Computed values

| Compound | Case | Method | Remark | Ru 3d5/2 relative binding energy (substrate line set to zero) [eV] |
|---|---|---|---|---|
| clean (110) surface of RuAl | surface Ru atom (bonded to 6 Al and 4 Ru, and to 2 C of the adsorbate; 0.2 Å above the adsorbate-free surface's top heavy atom; one of 2 alike) beside intact adsorbed pyridine, adsorbate coverage of 1.00 per nm² | PBEsol ΔSCF on r²SCAN+rVV10 geometries | its lab check passed, but had no case like this | 0.25 |